DFT results

Sc4Nb3VSi4 (#121) was studied in r2SCAN meta-GGA (remark: doubtful: the cell and its end members may not have kept one structure), where its energy of mixing from ScNbSi and ScVSi in the P4/nmm structure equals 11.77 meV/atom.